{"compound": "the reaction N2O* → N2* + O* on Ru(0001) precovered with 1.3 PhEt per nm²", "system": "1.59 nm² cell, PhEt: ethylbenzene", "method": "rev-vdW-DF2", "remark": "this method missed its lab check on clean surfaces' barriers; the clean surface's value is doubtful; the clean surface's cell may differ in width", "coverage-induced shift of the transition-state energy from its clean-surface value, both relative to the gas phase [eV]": -0.09}